| Compound | Symmetry | System | Functional | Result |
|---|---|---|---|---|
| Sn₃TeSe₂ | Pnma | temperature: 300 | Boltzmann equation in PET-MAD, on a structure that the potential relaxed and DFT didn't | average lattice thermal conductivity at 300 K from the Boltzmann transport equation with a machine-learned potential 1.32 W/(m K); largest eigenvalue of the κl tensor at 300 K (MLIP + BTE) 2.63 W/(m K); isotropic average of κl at 300 K in the absence of isotopic disorder (MLFF-based Boltzmann transport calculation) 1.34 W/(m K); MLIP-predicted mean relative line width of the phonon modes at 300 K from the Peierls-Boltzmann equation 1.97 %; proportion of lattice thermal conductivity due to interband phonon tunnelling at 300 K (Boltzmann transport, machine-learned interatomic potential) 10.45 %; proportion of heat-carrying phonon scattering due to 4-phonon interactions at 300 K (Peierls-Boltzmann equation, machine-learning force field) 15.8 % |
| In₂Se₅ | C2 | - | r²SCAN+rVV10 | formation energy per atom -0.44 eV/atom |
| Co₂ZnSe₄ | P3m1 | - | Boltzmann equation in r²SCAN+rVV10 | coherence fraction κC/(κP + κC) at 300 K from r2SCAN BTE calculations 2.00 %; average frequency-normalised phonon linewidth at 300 K (Boltzmann transport, r2SCAN) 1.70 % |
| AlCoMgB₆ | Pmma | - | r2SCAN meta-GGA | theoretical density 3.85 g cm⁻³; cohesive energy of the solid 5.44 eV/atom; total density of states (TDOS) at EF 0.115 per eV per atom |
| NaGeS | P-3m1 | - | r²SCAN+rVV10 | theoretical density 2.91 g cm⁻³; energy above the convex hull of competing phases 154 meV atom⁻¹; cohesive energy of the solid 3.46 eV/atom; total density of states (TDOS) at EF 0.04 per eV per atom |
| CrB4O6N | P63/m | - | r²SCAN+U | computed minimum vertical gap between the valence and conduction bands 3.27 eV |
| Ir₂Ru₂YbSb₁₂ | C2/m | - | r2SCAN meta-GGA | V/N 24.0 Å3/atom |
| MgV3O7 | Pmmn | - | r²SCAN+U | compression modulus 86 GPa |
| Ir₂Os₂BaB₄ | P-4 | - | r2SCAN meta-GGA | theoretical density 13.10 g cm⁻³; energy above the convex hull of competing phases 107 meV atom⁻¹; cohesive energy of the solid 6.71 eV/atom; total density of states (TDOS) at EF 0.10 per eV per atom |
| Al₂GaAs₃ | P6₃mc | - | r²SCAN+rVV10 | compression modulus 77 GPa |
| iron(II) aluminate | I4₁/amd | temperature: 300 | r²SCAN+U | four-phonon scattering fraction for heat-carrying modes at 300 K from the Boltzmann transport equation with r2SCAN+U 5.7 %; r2SCAN+U BTE phonon MFP at 50% thermal conductivity accumulation at 300 K 53.4 nm |
| W₂Ta₃B₅ | C2/c | - | r2SCAN meta-GGA | theoretical density 14.77 g cm⁻³; energy above the convex hull of competing phases 0 meV atom⁻¹; cohesive energy of the solid 7.77 eV/atom; total density of states (TDOS) at EF 0.30 per eV per atom |